DFT results

1. HfIrSi (space group #189): MS2 DOS near E_F (about ±0.2 eV) 0.444 states/eV per atom
2. La2Zn5Al3 (space group P-4m2), at 1.5 GPa: HSE06 (remark: doubtful) DOS near E_F (about ±0.2 eV) 0.316 states/eV per atom
3. PbS (space group #221), at 1.5 GPa: LDA (remark: doubtful) DOS near E_F (about ±0.2 eV) 0.408 states/eV per atom
4. HfTaSeTe3 (space group #6), +1% biaxial strain in the (001) plane: N12 DOS near E_F (about ±0.2 eV) 0.488 states/eV per atom